Cs6Te2ClF (Fm-3m) by HSE → computed band gap 2.70 eV
SrPd2Cd2 (P4/nmm) by r²SCAN → theoretical density 7.60 g/cm3, formation energy ΔE_cp relative to the most competing phases 43 meV per atom, cohesive energy per atom 2.92 eV atom⁻¹, N(E_F) 0.37 per eV per atom
Ba4In2N (Cmmm) by r²SCAN → net magnetization 0.00 μB per atom
Rb2TeO4 (Fd-3m) by r²SCAN → computed minimum direct energy gap 3.49 eV
LiTlHgTe2 (I-4m2) by an optimally tuned hybrid (PBE-based) → optimally tuned short-range exact-exchange fraction 26.0 %, spread Ω of the Wannier function used in the optimal tuning 3.42 Å²
LaNiPbH2 (P63/mmc) by r²SCAN → theoretical density 8.81 g/cm3, formation energy ΔE_cp relative to the most competing phases -10 meV per atom, cohesive energy per atom 3.75 eV atom⁻¹, N(E_F) 0.31 per eV per atom
Na2AgAlP2 (Ibam) by HSE → computed minimum direct energy gap 1.77 eV
MgAl2SiAs4 (I-42m) by r²SCAN+rVV10 → V/N 22.9 Å3/atom
Re2Pt (Cmcm) by r²SCAN → reflectivity at 58.4 nm (TDDFT) 37.2 %, reflectivity at 30.4 nm (TDDFT) 0.81 %, 1/α at 58.4 nm (TDDFT) 4.0 nm, 1/α at 30.4 nm (TDDFT) 20.7 nm
Mg2TiO4 (P4122) by DD-r²SCANH → bandgap difference (lowest direct − fundamental, DD-r2SCANH) 0.00 eV
Na2SrSbH (Pmma) by r²SCAN+rVV10 → m*_DOS,e 0.51 m_0, lightest principal electron mass 0.40 m_0, m*_e along the heaviest axis 0.71 m_0, CB to CB+1 separation ΔE at the CBM k-point 0.32 eV, valence-band DOS effective mass 0.59 m_0, hole effective mass in the lightest direction 0.12 m_0
TeSe2 (C2) by r²SCAN → net magnetization 0.00 μB per atom
AgIn2Se3I (R-3m), temperature: 300 by Boltzmann equation in PET-MAD, on a structure that the potential relaxed and DFT didn't → off-diagonal share of the lattice thermal conductivity at 300 K in an MLIP-based BTE calculation 20 %, fractional four-phonon scattering rate Γ_4/Γ_tot of heat-carrying phonons at 300 K from the Boltzmann transport equation (BTE) using an ML interatomic potential 17 %, mean free path above which phonons carry half of the heat at 300 K (Boltzmann transport, machine-learned potential) 19.0 nm
perovskite KZnF3 (Pm-3m) by r²SCAN+rVV10 → lowest optical phonon frequency at Γ 137 cm^-1, highest phonon frequency at Γ with the non-analytical term correction 512 cm^-1
LuAgSe2 (P-421m), gap: HSE06, wavelength: 589, thickness: 500 by r²SCAN with independent particles and HSE06's gap, at long wavelengths → index of refraction n(λ → ∞) at the independent-particle level 2.77, IPA birefringence Δn(0) in the static limit 0.071
pyrite-type RhTe2 by r²SCAN, from the Fermi surface → ⟨ω_p⟩ 4.01 eV